Calculated properties

We ran r²SCAN on CaNiF6 (calcium nickel fluoride) (space group R-3m) and found that its V/N is 11 Å3/atom.
We ran r2SCAN+rVV10 on CaVF7 (calcium vanadium fluoride) (space group Imma) and found that its V/N is 16 Å3/atom.
We ran r2SCAN+rVV10 on LuSbO4 (space group C2/c) and found that its V/N is 12 Å3/atom.
We ran r²SCAN on BaSrNbMoO6 (space group F-43m) and found that its V/N is 13 Å3/atom.
We ran r2SCAN+rVV10 on TlTeBrF6 (space group R3m) and found that its V/N is 19 Å3/atom.
When CsInCl2 (cesium indium chloride) (space group R-3m) is calculated with r2SCAN+rVV10, the V/N is 36 Å3/atom.
We ran r²SCAN on ZrU2Se3S3 (space group P-62m) and found that its V/N is 21 Å3/atom.
We ran r²SCAN on CoVO3 (space group C2/m) and found that its V/N is 10 Å3/atom.